First-principles data

## a free-standing (0001) film of 6 cation layers cut from wurtzite (P63mc) GaN, 2×2 cell, with 2 × (Cl⁻ added on the positive face and H⁺ added on the negative face) per 35 Å² cell
PBEsol on r2SCAN+rVV10 geometries results
remark: not checked against measurements; unsure, as the film's gap is nearly or fully closed in r2SCAN+rVV10; includes the effect of the field from its faces' net charge
surface excess energy per unit area relative to the parent crystal and gaseous HCl at 0 K, averaged over both sides: 0.739 J m⁻²
energy relative to bulk wurtzite (P63mc) and isolated HCl at 0 K: 135.0 meV per cation
adsorption energy ΔE_ads of HCl on the bare slab, normalized per pair of surface charges added (negative if stabilizing): -5.143 eV

## freestanding (111)-oriented HfO2 thin film 2 cation layers thick, cut from the ferroelectric orthorhombic Pca2_1 phase, polar along c, each face carrying 4 × 2 F in place of 4 O per 45 Å²
LDA on r2SCAN+rVV10 geometries results
remark: not checked against measurements; includes the effect of the field from its faces' net charge; it may have no barrier to the lower form; only metastable
slab excess energy over the bulk crystal and isolated HF and H2O at 0 K, divided by the combined area of both faces: -0.847 J m⁻²
energy with respect to the bulk monoclinic (P21/c) phase and isolated HF and H2O molecules at 0 K: -545.1 meV per cation
ΔE per O → 2 F exchange vs. the bare slab (HF in, H2O out, negative if favorable): -1.663 eV

## a free-standing (101) film of 12 cation layers cut from polar orthorhombic (Pca21) ZrO2, polar axis c, bare, faces named by its polarization as cut
PBEsol on r2SCAN+rVV10 geometries results
remark: not checked against measurements; the film left that phase as it relaxed, and what it became depends on the search
slab energy in excess of the bulk crystal divided by the total area of both surfaces: 1.546 J m⁻²
energy above the bulk monoclinic (P21/c) polymorph: 350.5 meV per cation
vacuum level difference between the polar faces (positive minus negative): -0.01 eV